DFT results

| Compound | Symmetry | Functional | Result |
|---|---|---|---|
| LiUCl₄ | I4₁/a, No. 88 | r²SCAN+U | valence-band effective DOS at 300 K 1.6e+21 cm^-3; ΔE to next VB (same spin) 0.00 eV; splitting between the highest spin-up and highest spin-down valence states 2.78 eV |
| Eu₂PdH₄ | Pnma, No. 62 | r2SCAN | valence-band effective DOS at 300 K 2.3e+20 cm^-3; ΔE to next VB (same spin) 0.00 eV; splitting between the highest spin-up and highest spin-down valence states 1.23 eV |
| Mn(CO₃)₂ (manganese(IV) carbonate) | P2₁/c, No. 14 | r²SCAN+U | valence-band effective DOS at 300 K 2.1e+20 cm^-3; ΔE to next VB (same spin) 0.06 eV; splitting between the highest spin-up and highest spin-down valence states 0.04 eV |
| BiV₅O₁₀ | P1, No. 1 | r²SCAN+U | valence-band effective DOS at 300 K 6.2e+19 cm^-3; ΔE to next VB (same spin) 0.06 eV; splitting between the highest spin-up and highest spin-down valence states 0.27 eV |
| Rb₂UPu₂Se₆ | C2/m, No. 12 | r²SCAN+rVV10 | valence-band effective DOS at 300 K 1.6e+20 cm^-3; ΔE to next VB (same spin) 0.26 eV; splitting between the highest spin-up and highest spin-down valence states 1.55 eV |
| C20H14CuN10O14S4 | P-1 | r²SCAN+rVV10 | valence-band effective DOS at 300 K 5.7e+20 cm^-3; ΔE to next VB (same spin) 0.00 eV; splitting between the highest spin-up and highest spin-down valence states 0.01 eV |
| PaPuMoO₆ | P3̄1c, No. 163 | r2SCAN | valence-band effective DOS at 300 K 5.9e+20 cm^-3; ΔE to next VB (same spin) 0.01 eV; splitting between the highest spin-up and highest spin-down valence states 2.47 eV |
| KLaFeAmO₆ | F4̄3m, No. 216 | r²SCAN+U | valence-band effective DOS at 300 K 1.8e+20 cm^-3; ΔE to next VB (same spin) 0.17 eV; splitting between the highest spin-up and highest spin-down valence states 0.93 eV |
| C₈H₁₆Cl₂CuHg₂N₈ | P1̄, No. 2 | r²SCAN+rVV10 | valence-band effective DOS at 300 K 6.5e+20 cm^-3; ΔE to next VB (same spin) 1.24 eV; splitting between the highest spin-up and highest spin-down valence states 1.05 eV |
| RbCdCrBr₆ | P312, No. 149 | r²SCAN+U+rVV10 | valence-band effective DOS at 300 K 2e+21 cm^-3; ΔE to next VB (same spin) 0.00 eV; splitting between the highest spin-up and highest spin-down valence states 0.01 eV |
| Sr₃Ca₅Mn₇TiO₂₄ | Cm, No. 8 | r²SCAN+U | valence-band effective DOS at 300 K 4.1e+19 cm^-3; ΔE to next VB (same spin) 0.05 eV; splitting between the highest spin-up and highest spin-down valence states 0.04 eV |
| double perovskite La₂NiRuO₆ | - | r²SCAN+U | valence-band effective DOS at 300 K 1.2e+20 cm^-3; ΔE to next VB (same spin) 0.13 eV; splitting between the highest spin-up and highest spin-down valence states 0.52 eV |
| BiScNpO6 | P-31c | r2SCAN | valence-band effective DOS at 300 K 5.2e+20 cm^-3; ΔE to next VB (same spin) 0.00 eV; splitting between the highest spin-up and highest spin-down valence states 0.09 eV |
| Am₂Zr₇O₁₆ | R3̄, No. 148 | r2SCAN | valence-band effective DOS at 300 K 1.6e+21 cm^-3; ΔE to next VB (same spin) 0.00 eV |
| Gd₁₁Y₅O₂₄ | C2, No. 5 | r2SCAN | valence-band effective DOS at 300 K 6.9e+20 cm^-3; ΔE to next VB (same spin) 0.00 eV; splitting between the highest spin-up and highest spin-down valence states 0.02 eV |
| FrCr(CO3)2 | R-3 | r²SCAN+U | valence-band effective DOS at 300 K 1e+21 cm^-3; ΔE to next VB (same spin) 0.00 eV; splitting between the highest spin-up and highest spin-down valence states 0.49 eV |
| V₃BO₆ | Pnma, No. 62 | r²SCAN+U | valence-band effective DOS at 300 K 2e+20 cm^-3; ΔE to next VB (same spin) 0.00 eV; splitting between the highest spin-up and highest spin-down valence states 2.78 eV |
| C₈H₂₀N₁₄Ni | P1̄, No. 2 | r²SCAN+rVV10 | valence-band effective DOS at 300 K 3.2e+20 cm^-3; ΔE to next VB (same spin) 0.37 eV; splitting between the highest spin-up and highest spin-down valence states 0.91 eV |
| NiH₂P₂O₆·6H₂O | P2₁/c, No. 14 | r²SCAN+U+rVV10 | valence-band effective DOS at 300 K 9.9e+20 cm^-3; ΔE to next VB (same spin) 0.00 eV; splitting between the highest spin-up and highest spin-down valence states 0.20 eV |
| Y₇FeI₁₂ | R3̄, No. 148 | r²SCAN+rVV10 | valence-band effective DOS at 300 K 9.1e+19 cm^-3; ΔE to next VB (same spin) 0.06 eV; splitting between the highest spin-up and highest spin-down valence states 0.19 eV |
| FrNpTe₂ | P6₃/mmc, No. 194 | r²SCAN+rVV10 | valence-band effective DOS at 300 K 1.1e+19 cm^-3; ΔE to next VB (same spin) 0.00 eV; splitting between the highest spin-up and highest spin-down valence states 1.13 eV |
| KIn2TiBr6 | P-1 | r²SCAN+U+rVV10 | valence-band effective DOS at 300 K 4.7e+19 cm^-3; ΔE to next VB (same spin) 0.60 eV; splitting between the highest spin-up and highest spin-down valence states 0.57 eV |
| BiMnO₃ (bismuth manganese trioxide) | C2/c, No. 15 | r²SCAN+U | valence-band effective DOS at 300 K 3.6e+19 cm^-3; ΔE to next VB (same spin) 0.49 eV; splitting between the highest spin-up and highest spin-down valence states 1.39 eV |
| Na₂BaFeV₂O₈ | C2/m, No. 12 | r²SCAN+U | valence-band effective DOS at 300 K 8.1e+19 cm^-3; ΔE to next VB (same spin) 2.30 eV; splitting between the highest spin-up and highest spin-down valence states 1.70 eV |